First-principles data

- SnMgO2 (P3m1, no. 156): DFT (LDA) density of electronic states g(E) within roughly 0.4 eV on either side of the Fermi level 0.115 states/eV per atom
- CuNiO4 (Amm2, no. 38): DFT (LDA) density of electronic states g(E) within roughly 0.2 eV on either side of the Fermi level 0.529 states/eV per atom